Computed values

## MgHgZn2Te4 (P3m1), -1% biaxial strain in the (0001) plane
hybrid DFT (HSE06) results
lowest optical phonon at the zone centre (negative if imaginary): 25.54 cm⁻¹

## Ga6P3NSb2 (Cm)
r2SCAN+SOC results
density of states within about 0.4 eV of the Fermi level: 0.066 states/eV per atom

## RuIn2 (P4/mmm)
DFT (LDA) results
volume: 20 Å³/atom

## ordered LiMg0.5Zn0.5As (P-4m2)
HSE12s results
volume: 19 Å³/atom